{"compound": "HfRhCu", "space_group": "Cmcm", "method": "DFT-r2SCAN", "ΔE_f [eV/atom]": -0.60}
{"compound": "Ag2MgGaS4", "space_group": "I-4", "method": "DFT-r2SCAN", "ΔE_f [eV/atom]": -0.67}
{"compound": "MnFeSi4", "space_group": "P4/mmm", "method": "DFT-r2SCAN", "ΔE_f [eV/atom]": -0.20}
{"compound": "Y2Pd2Ag", "space_group": "P4/mbm", "method": "DFT-r2SCAN", "ΔE_f [eV/atom]": -0.75}
{"compound": "Cs2TlCeSe4", "space_group": "P2/m", "method": "r2SCAN+rVV10", "ΔE_f [eV/atom]": -1.35}
{"compound": "LiTi2N3", "space_group": "Immm", "method": "DFT-r2SCAN", "ΔE_f [eV/atom]": -1.61}
{"compound": "SmCu4Al8", "space_group": "I4/mmm", "method": "DFT-r2SCAN", "ΔE_f [eV/atom]": -0.35}
{"compound": "CaSnS2F", "space_group": "P4/nmm", "method": "r2SCAN+rVV10", "ΔE_f [eV/atom]": -2.00}
{"compound": "HfTe", "space_group": "I41md", "method": "DFT-r2SCAN", "ΔE_f [eV/atom]": -0.74}
{"compound": "EuCd2", "space_group": "Imma", "method": "DFT-r2SCAN", "ΔE_f [eV/atom]": -0.38}
{"compound": "RbNaLiP", "space_group": "R3m", "method": "r2SCAN+rVV10", "ΔE_f [eV/atom]": -0.48}
{"compound": "CeTaV2O6", "space_group": "R3", "method": "r2SCAN+U", "ΔE_f [eV/atom]": -2.95}
{"compound": "Ag4AuF", "space_group": "P4/mmm", "method": "DFT-r2SCAN", "ΔE_f [eV/atom]": -0.43}
{"compound": "KSrFeCl5", "space_group": "C2/c", "method": "r2SCAN+U+rVV10", "ΔE_f [eV/atom]": -2.02}
{"compound": "GdPdPtIn", "space_group": "P63mc", "method": "DFT-r2SCAN", "ΔE_f [eV/atom]": -0.95}
{"compound": "C21H18O7", "space_group": "P1", "method": "r2SCAN+rVV10", "ΔE_f [eV/atom]": -0.26}